Ti₄Ga₅Sn [P4/m], (110) surface plane, 4.5 Å slab | HSEsol | work function Φ 3.72 eV